First-principles data

crystal  space group  system  theory  remark  result
amorphous Al<sub>2</sub>O<sub>3</sub> surface with OH at an areal density of 7.2 nm⁻²  -  O atom (bonded to O and Al of the surface) of reacted atomic O (turned into HO2 (with OH from the slab, on Al)), coverage 0.90 per nm²  r²SCAN ΔSCF on r²SCAN+rVV10 geometries  one small patch, and a learned potential made the glass; the surface is metastable, as it has a lower form; other products may be lower  ΔBE_initial(O 1s) vs. substrate peak 0.68 eV
pristine (010) facet of Pnma NiSi (smallest lattice constant b)  -  surface Si atom (bonded to 4 Ni and Si, and to P of the adsorbate; 0.1 Å above the adsorbate-free surface's top heavy atom; one of 2 alike) beside reacted PCl3 (split into Cl2P (on Ni and Si) and Cl (on Si)), coverage 0.89 per nm²  r²SCAN ΔSCF on r²SCAN+rVV10 geometries  its lab check passed, but had no case like this; the thin slab distorts; the surface is metastable, as it has a lower form; other products may be lower  Si 2p3/2 core-electron binding energy (CEBE) from E<sub>F</sub> on a scale anchored to one measured line 99.48 eV; binding energy offset of the silicon 2p3/2 photoemission peak from the substrate's own peak -0.09 eV; ΔBE_initial(Si 2p3/2) vs. substrate peak -0.11 eV; final-state relaxation term in BE(Si 2p3/2) − BE(substrate Si 2p3/2) 0.02 eV
zinc-blende SiGe  F-43m  vacancy of Si, an ordered alloy, charge -3, spin 1/2, about C2v symmetry, nucleus: Si with 4 Ge at 2.40 to 2.43 Å, 2.43 Å from the atom with the most spin, mean of 4 alike  r²SCAN on HSE06 geometries  -  spin density integrated over the atom's Voronoi cell 0.019 electrons
TiO<sub>2</sub> (anatase, (101) surface, no adsorbates)  -  ordered monolayer of the thiol C11H24OS (R-SH → RS* + H*, R = 11-hydroxyundecyl, H* on a surface anion), 3.45 molecules per nm², 2 per cell  BEEF-vdW on rev-vdW-DF2 geometries  not checked against measurements; protons moved, so the layer isn't quite the equation's product  energy change per molecule on reaction of the gas with the uncoated surface (negative if energy is released) -1.28 eV
bare GaN(11-20)  -  reaction In (adatom) + Ga (top layer) → In (top layer) + Ga (adatom) (an adatom's exchange into the top layer), 1.14 nm² cell  transition-state theory on rev-vdW-DF2//r²SCAN+rVV10  not checked against measurements; its electronic state is in doubt  common logarithm of the reaction rate constant over the barrier (s⁻¹) at T = 700 °C 2.1; common logarithm of the reaction rate constant over the barrier (s⁻¹) at T = 900 °C 4.0; common logarithm of the reaction rate constant over the barrier (s⁻¹) at T = 1100 °C 5.3
ThCr2Si2-type Ir<sub>2</sub>YSi<sub>2</sub>  -  -  PBEsol + Boltzmann transport  the same calculation in r2SCAN missed its lab check  ρ<sub>a</sub>(373 K), phonon-limited 31.3 μΩ cm; c-axis phonon-limited resistivity at 373 K 13.9 μΩ cm; ρ<sub>ph</sub>,avg at 373 K (average over directions) 22.1 μΩ cm
TiSi<sub>2</sub>  Cmcm  0.2 at.% excess Si  RPBE + transition-state theory with r²SCAN vibrations  the same calculation in r2SCAN missed its lab check on diffusion in compounds; leaves out a mechanism that could be faster; a lower path may exist  E<sub>a</sub> of Si net-transport diffusivity (not tracer) at 300 °C, ∥ c 1.47 eV; log10 of the mass-transport (non-tracer) diffusion coefficient of Si along the c axis in cm²/s at 100 °C -21.2; log10 of the mass-transport (non-tracer) diffusion coefficient of Si along the c axis in cm²/s at 300 °C -14.2; log10 of the mass-transport (non-tracer) diffusion coefficient of Si along the c axis in cm²/s at 400 °C -12.3
V_N near the interface of coherently strained Al<sub>0.25</sub>Ga<sub>0.75</sub>N on GaN(0001)  -  6.2 Å into the GaN from interface 2, the N face, (000-1), of GaN against Al0.25Ga0.75N, at a site bonded to 4 Ga  HISS  one site in one model; a metastable level in HSE06; the same calculation in HSE06 missed its lab check  E<sub>t</sub> − E<sub>v</sub> (+3/+2), GaN 0.92 eV; E<sub>t</sub> − E<sub>v</sub> (+2/+1), GaN 0.86 eV
a-In–Ga–Zn–O with cation ratio In:Ga:Zn = 1:1:2  -  O atom (bonded to 2 In and 2 Zn; 2.04 Å from the defect) at an O vacancy holding one H (charge -1; as H on metal; the missing O was bonded to 2 In and 2 Zn; nearest metals In at 1.7 Å, Zn at 1.9 Å, Zn at 2.0 Å, Zn at 2.6 Å and Zn at 3.3 Å)  HSE06 on r²SCAN geometries  such values missed their lab check; a learned potential made the glass; it may ionize in a larger cell; metals trap two of the electrons, and in HSE06 such forms are almost never as stable as charge +1; includes a lasting rearrangement of the glass  ¹⁷O NMR quadrupolar coupling parameter C_Q 1.77 MHz
a-HfO<sub>2</sub> slab with 6.7 surface OH per nm²  -  reaction Ru(tmm)(CO)3 → Ru(tmm)(CO)2* + CO (Ru(tmm)(CO)3 = tricarbonyl(trimethylenemethane)ruthenium) at a full inhibitor layer of butylphosphonic acid (bound by BuPO3H2 + OH* → PC4H10O3* + H2O; 3.3 per nm²), less one molecule per cell,, 1.19 nm² cell, gas at 10 Pa  transition-state theory on r²SCAN+rVV10  not checked against measurements; an unconfirmed saddle; one patch of a glass that a learned potential made; with estimated vibrations  log10 of the first-order pre-exponential factor for reaction of the adsorbed species in s⁻¹ at 250 °C 13.2; log10 k<sub>fwd</sub> (k<sub>fwd</sub> in s⁻¹, adsorbed reactant) at 250 °C -8.2
a-SiC:H with 42 at.% H (modeled as Si<sub>40</sub>C<sub>44</sub>H<sub>60</sub>)  -  one CO2 molecule, at one cell's lowest site, centred 1.94 Å from the nearest atom of the undisturbed glass, closest contact C to H 2.09 Å  PBE0-D3(BJ) on r²SCAN+rVV10 geometries  not checked against measurements; the glass is a bond-switching model; for the intact gas, which may also react with the glass  gas insertion energy E<sub>ins</sub> (w.r.t. the free gas, negative for binding) 0.48 eV
Ta/Mo(110), single adatom at a close-packed step  -  -  transition-state theory on RPBE with r²SCAN+rVV10's prefactor  the same calculation in r2SCAN+rVV10 missed its lab check on barriers  Γ<sub>hop</sub> per path for step descent at 25 °C 2.1e-15 s⁻¹; Γ<sub>hop</sub> per path for step descent at 100 °C 5.5e-10 s⁻¹; Γ<sub>hop</sub> per path for step descent at 250 °C 0.00082 s⁻¹; Γ<sub>hop</sub> per path for step descent at 400 °C 2.2 s⁻¹
amorphous indium gallium zinc oxide (In:Ga:Zn = 3:1:1 in atomic ratio) with interstitial hydrogen  -  168-atom sample no. 4  HSE06 + transition-state theory with r²SCAN prefactors  a learned potential made the glass; the activation energy is too high, to judge by measurements  log₁₀ D<sub>q</sub> (cm² s⁻¹), q = +1, at 100 °C -16.6; log₁₀ D<sub>q</sub> (cm² s⁻¹), q = +1, at 200 °C -13.6; log₁₀ D<sub>q</sub> (cm² s⁻¹), q = +1, at 300 °C -11.6; log₁₀ D<sub>q</sub> (cm² s⁻¹), q = +1, at 400 °C -10.2
reaction CoF<sub>2</sub>(g) + e⁻ → CoF(g) + F⁻(g)  -  -  ωB97M-V//ωB97X-D3(BJ)  not checked against measurements; a ground state's spin is unsure; spin-contaminated  0 K thermochemical limit for the reaction 1.91 eV
an isolated pair of neutral Li and B atoms  -  lowest electronic state found, positive if the B end is positive  scalar-relativistic r²SCAN  -  dipole moment at R = 0.25 Å -1.05 D; dipole moment at R = 0.3 Å -1.30 D; dipole moment at R = 0.35 Å -1.55 D; dipole moment at R = 0.4 Å -1.80 D; dipole moment at R = 0.45 Å -2.06 D; dipole moment at R = 0.5 Å -2.31 D
Au<sub>3</sub>Sr<sub>7</sub>  P6<sub>3</sub>mc  r2SCAN structure  r²SCAN + SOC  -  Fermi velocity averaged over the Fermi surface 2.51 ×10⁵ m/s